At the vdW-DF2 level, SrScPt2Ga2 (P-3m1) shows a second-order elastic constant C33 of 79.71 GPa, a second-order elastic constant C44 of 17.24 GPa, a Poisson's ratio ν_H in the Hill approximation of 0.364, a longitudinal wave velocity of the polycrystalline aggregate of 3.450 km s⁻¹, a polycrystalline transverse sound velocity of 1.596 km s⁻¹ and a θ_D from the mean sound velocity of 189.5 K. According to r²SCAN, hexagonal Cr₂FeN (P6₃/mmc, hexagonal) has a second-order elastic constant C33 of 579.3 GPa, a second-order elastic constant C44 of 93.83 GPa, a Poisson's ratio ν_H in the Hill approximation of 0.306, a longitudinal wave velocity of the polycrystalline aggregate of 7.942 km s⁻¹, a polycrystalline transverse sound velocity of 4.202 km s⁻¹ and a θ_D from the mean sound velocity of 659.3 K. At the GGA-PBEsol level, tetragonal SrAu₃Sn (P4/nmm, tetragonal) shows a second-order elastic constant C33 of 132.4 GPa, a second-order elastic constant C44 of 23.10 GPa, a Poisson's ratio ν_H in the Hill approximation of 0.378, a longitudinal wave velocity of the polycrystalline aggregate of 2.989 km s⁻¹, a polycrystalline transverse sound velocity of 1.323 km s⁻¹ and a θ_D from the mean sound velocity of 155.1 K. According to GGA-PBEsol, La4Zn2Al (R-3m) has a second-order elastic constant C33 of 89.18 GPa, a second-order elastic constant C44 of 7.20 GPa, a Poisson's ratio ν_H in the Hill approximation of 0.400, a longitudinal wave velocity of the polycrystalline aggregate of 2.945 km s⁻¹, a polycrystalline transverse sound velocity of 1.202 km s⁻¹ and a θ_D from the mean sound velocity of 134.4 K.